First-principles data

formula	symmetry	case	functional	remark	result
monoclinic Cu2CdSiS3Se(010) slab	Cm, #8	t_film = 11.6 Å	HSE06	-	calculated direct gap E_g,dir 2.444 eV
rhombohedral Al2B4N5P	R3, #146	-	HSE12s	-	calculated direct gap E_g,dir 2.938 eV
monoclinic ordered HfS1.5Te0.5	Pm, #6	-	r2SCAN+D3(BJ)	doubtful: the gap is so narrow that the bands may be crossed or inverted	calculated direct gap E_g,dir 0.383 eV
monoclinic Li2CaBr4	C2/m, #12	-	HISS	-	calculated direct gap E_g,dir 6.458 eV
orthorhombic BaCaSi	Pnma, #62	-	rMS-RPBEl	-	calculated direct gap E_g,dir 0.425 eV
monoclinic K2SnBr4(110) slab	C2/m, #12	t_film = 8.1 Å	HISS	-	calculated direct gap E_g,dir 4.199 eV
trigonal MgCd2ZnSe4	P3m1, #156	-	HISS	-	calculated direct gap E_g,dir 2.319 eV; hole eff. mass (directional harmonic avg.) 0.415 m0
rhombohedral BaSiF6(11-20) slab	R-3m, #166	t_film = 3.6 Å	HSE06	-	calculated direct gap E_g,dir 8.468 eV